{"compound": "barium palladium gallium silicide Ba₂Pd₆GaSi", "space_group": "C2/m", "method": "DFT-r2SCAN", "remark": "metallic, and in good metals electrons carry most of the heat", "Pugh ratio (K/G)": 3.53, "P-wave velocity VP [km s⁻¹]": 3.87, "transverse elastic wave velocity vt [km s⁻¹]": 1.75, "mean sound velocity vm [km s⁻¹]": 1.98, "Debye temperature θD [K]": 212, "theoretical minimum κL [W/(m K)]": 0.53}